{"formula": "tetragonal Zr₂AgAl", "sg": "P4/mmm, no. 123", "xc": "r2SCAN+D3(BJ)-ATM", "density of states N(E) averaged over approximately E_F ± 0.4 eV [states/eV per atom]": 0.734}
{"formula": "monoclinic RaCuB₂O₅", "sg": "C2, no. 5", "case": "Al atom occupying a Cu lattice site, dopant: Al, 12.5%", "xc": "r²SCAN", "net μ_spin per cell [Bohr magnetons]": 6, "maximum local spin moment [Bohr magnetons]": 0.645}